First-principles data

According to r2SCAN+U, gamma-trititanium pentoxide (remark: the magnetic order is undecided) has a net magnetization of 0.25 μB per atom.

According to r2SCAN+rVV10, NaNi$_3$S$_3$ [P6$_3$/m, hexagonal] has a rigidity modulus of 19 GPa and a Young's modulus of 50 GPa.

At the Boltzmann equation in the hybrid HSE06 level, MnZrO3 [R3c] (temperature: 300) (remark: without scattering by spins) shows a direction-averaged lattice thermal conductivity κ$_{lat}$ at 300 K from the HSE06 phonon BTE of 6.86 W m-1 K-1, a HSE06 Boltzmann-transport lattice thermal conductivity κ$_l$ along the poorest-conducting direction at 300 K of 6.61 W m-1 K-1 and a max/min LTC anisotropy at 300 K (DFT-HSE06 + BTE) of 1.11.

At the r2SCAN+rVV10 level, NbNiP [Pnma, orthorhombic] shows a density ρ of 7.91 g/cm^3, an energy relative to competing phases of -31 meV per atom, a cohesive energy of 6.01 eV/atom and a DOS at E$_F$ of 0.17 per eV per atom.

According to Boltzmann equation in r2SCAN, BaTa$_8$O$_{14}$ [Pbam, orthorhombic] has a fraction of the phonon thermal conductivity carried by interband tunneling at 300 K (r2SCAN BTE) of 3.61 %, a κ$_L$ anisotropy (max/min) at 300 K from the r²SCAN phonon BTE of 1.62, a r2SCAN BTE phonon thermal conductivity κ$_{ph}$ in the direction of poorest heat conduction at 300 K of 7.18 W m-1 K-1, a mean ratio of phonon line width to phonon frequency at 300 K (DFT-BTE, r2SCAN) of 0.96 % and a mean κ$_{lat}$ at T = 300 K obtained by solving the phonon Boltzmann equation with r2SCAN force constants of 9.53 W m-1 K-1.

At the r2SCAN+U level, CrBO3 [R-3c] shows a bulk modulus B$_0$ of 214 GPa.

According to Boltzmann equation in r2SCAN, Li$_2$Ni$_3$F$_8$ [C2/m, monoclinic] has a fraction of the phonon thermal conductivity carried by interband tunneling at 300 K (r2SCAN BTE) of 4.01 % and a mode-averaged phonon linewidth normalized by frequency at 300 K with the r2SCAN meta-GGA of 1.5 %.

At the Boltzmann equation in r2SCAN level, SrLu2O4 [Cmcm] shows a r2SCAN coherence fraction κ$_C$/(κ$_P$ + κ$_C$) at 300 K of 3.70 %, a κ$_L$ anisotropy (max/min) at 300 K from the r²SCAN phonon BTE of 1.96, a r2SCAN BTE phonon thermal conductivity κ$_{ph}$ in the direction of poorest heat conduction at 300 K of 6.34 W m-1 K-1, a mode-averaged phonon linewidth normalized by frequency at 300 K with the r2SCAN meta-GGA of 1.9 % and a mean κ$_{lat}$ at T = 300 K obtained by solving the phonon Boltzmann equation with r2SCAN force constants of 8.91 W m-1 K-1.

At the DD-r2SCANH with spin-orbit coupling level, Sr$_4$BiAsO [I4mm, tetragonal] shows an excess of the smallest direct bandgap over the fundamental bandgap at the DD-r2SCANH level of 0.04 eV.

According to DFT-r2SCAN, Hf$_3$Fe$_8$Ga [R3m, rhombohedral] has an average volume per atom of 14.0 Å³ per atom.

According to Boltzmann equation in r2SCAN, Zn$_2$Ge$_2$AsP$_3$ [C2, monoclinic] has a fraction of the phonon thermal conductivity carried by interband tunneling at 300 K (r2SCAN BTE) of 0.31 %, a κ$_L$ anisotropy (max/min) at 300 K from the r²SCAN phonon BTE of 1.21, a r2SCAN BTE phonon thermal conductivity κ$_{ph}$ in the direction of poorest heat conduction at 300 K of 25.53 W m-1 K-1, a mean ratio of phonon line width to phonon frequency at 300 K (DFT-BTE, r2SCAN) of 0.71 % and a mean κ$_{lat}$ at T = 300 K obtained by solving the phonon Boltzmann equation with r2SCAN force constants of 28.01 W m-1 K-1.

According to DFT-r2SCAN, perovskite NaMoO$_3$ has a plasma energy (minimum over polarisation directions) of 5.19 eV, a ratio of the two largest principal plasma energies (smaller/larger) of 1, a solar absorptance of a flat surface of 32 %, a visible light transmittance of a film 10 nm thick of 97 %, a localized surface plasmon resonance quality factor −ε$_1$/ε$_2$ at 633 nm of 5.60 and an optical reflectivity at a wavelength of 633 nm of 85 %.